First-principles data

When a metal with a share of the trapped electrons at an O vacancy holding one H (charge -1; with two electrons trapped on metals) in amorphous InZnO_x (In/Zn = 1/1) is calculated with r2SCAN ΔSCF (remark: not checked against measurements; a learned potential made the glass; most sites may ionize in a larger cell; some sites aren't minima in HSE06; most sites are probably less stable than at charge +1), the intersite spread in the chemical shift of the In 3d photoelectron binding energy (1σ, restricted to the 20 sites where that atom is In) is 0.26 eV.